Calculations on a Si dangling bond (backed by three O) with Al in place of the Si near the interface of SiO2 on Si0.75Ge0.25(110) strained to Si (4.3 Å deep in a-SiO₂, measured from interface 2) with r²SCAN (remark: one site in one model; not checked against measurements) yield a passivation reaction energy (negative if exothermic) exchanging atoms with fcc Al and Si (Fermi level at mid-gap of Si0.75Ge0.25) of -1.70 eV.